Task: estimate the DFT (PBEsol) result for h-BN-like GaN with 8.33% Gd substitution on the cation sublattice, layers constrained to be planar (fully relaxed Ga44Gd4N48 supercell, one special quasi-random structure) (remark: not checked against measurements).
Answer: energy relative to the wurtzite phase 397.5 meV per formula unit